Computed values

* Ti2Sn [Cmcm], Ga substituting for Sn, 1 in 12: HSE03 DOS near EF (about ±0.4 eV) 0.837 states/eV per atom
* Ni2SnY5 [Fmmm], neutral Y vacancy (14-fold site), 32-atom cell: PBEsol DOS near EF (about ±0.4 eV) 1.047 states/eV per atom
* Ag3AuLa6 [Amm2]: r²SCAN DOS near EF (about ±0.4 eV) 1.077 states/eV per atom, Hill shear modulus 18.27 GPa, VRH Young's modulus 47.14 GPa, La3Au2–La3Ag2 mixing energy (I4/mmm endmembers as reference) -1.855 meV atom⁻¹, Poisson's ratio νH in the Hill approximation 0.290, vL (polycrystal) 2.840 km s⁻¹
* 1T-TaS2 [P-3m1], Pb substituting for Ta, 1 in 18: r2SCAN+rVV10 (remark: doubtful: the cells may differ in a second way, such as a distortion that only some of them made, so their differences needn't come from the stated change) DOS near EF (about ±0.4 eV) 0.410 states/eV per atom
* Al3Ru2 [I4/mmm], Li substituting for Ru, 10% Li: PBEsol DOS near EF (about ±0.4 eV) 0.325 states/eV per atom
* BCo2SiZr [I4mm], Zn substituting for Co, 1 in 10: HSE06 DOS near EF (about ±0.4 eV) 0.299 states/eV per atom
* NiRh [I4_1/amd], neutral Rh vacancy, 36-atom cell: BEEF-vdW DOS near EF (about ±0.4 eV) 1.746 states/eV per atom
* Al4NbTi [Pm]: MS-PBEl DOS near EF (about ±0.4 eV) 0.418 states/eV per atom
* Au3Ca4Sb [I4/mmm], neutral Au vacancy (14-fold site), 32-atom cell: PBEsol (remark: doubtful) DOS near EF (about ±0.4 eV) 0.482 states/eV per atom
* Al3HfNi4 [P4/mmm], neutral Hf vacancy, 32-atom cell: PBEsol DOS near EF (about ±0.4 eV) 0.579 states/eV per atom
* Al6CuTa [P4/mmm]: r2SCAN+SOC DOS near EF (about ±0.4 eV) 0.486 states/eV per atom
* NiAs-type PtSn [P6_3/mmc]: PBEsol DOS near EF (about ±0.4 eV) 0.377 states/eV per atom